DFT results

rSCAN run on Mg2AgGe (F-43m) finished: DOS near EF (about ±0.2 eV) = 0.451 states/eV per atom, mean Fermi velocity ⟨vF⟩ = 8.671 10⁵ m/s